First-principles data

HSE06 gives interstitial P (P_i) in InAl7N8 (space group Cm) (ordered phase of the alloy) (remark: a lower state may be missing; the guest may have taken a host atom's site; this method missed its lab check) a most positive stable charge of 5 e.
HSE06 gives Mo_Zr point defect in suspended monolayer 1T-ZrS2 (remark: a charge is only barely stable) a stable charge state, max. of 2 e and a lower end of the range of stable charges of -1 e.
DD-RSH-CAM gives a F substitutional on P (FP) in cubic AlP (remark: a further charge may be stable) a most positive stable charge of 2 e and a lowest stable net charge of 0.00 e.
HSE06 predicts that interstitial Mg in tetragonal PbTiO3 (space group P4mm) (remark: a lower state may be missing; a further charge may be stable; this method missed its lab check) has a most positive stable charge of 2 e and a lowest stable net charge of 0.00 e.